DFT results

When trigonal Th2CH (P3m1) is calculated with r2SCAN meta-GGA, the nearest-neighbour Th–H distance is 2.38 Å and the nearest-neighbour Th–C distance is 2.62 Å.